At the r²SCAN+rVV10 level, OH adsorbed on α-cristobalite SiO2(101) with 4.9 NH2 per nm² (coverage 0.61 per nm², intact) (remark: not checked against measurements; the surface is metastable, as it has a lower form; at best metastable, as a reacted form is lower in r2SCAN+rVV10) shows an adsorption energy (negative if bound) of -0.68 eV.